At the HSE06 on r2SCAN+rVV10 geometries level, an unsupported (100) nanosheet comprising 6 cationic layers of antipolar Pbca-Hf0.5Zr0.5O2 (indexed with a = 10.0 Å, b = 5.2 Å, c = 5.1 Å, Hf and Zr on alternating planes, each surface with 1 × (2 F in place of one O) per 27 Å²) (remark: not checked against measurements; the k-mesh can miss a band edge) shows a depth of the bulk conduction band minimum below the mean vacuum level of the two faces of 4.24 eV.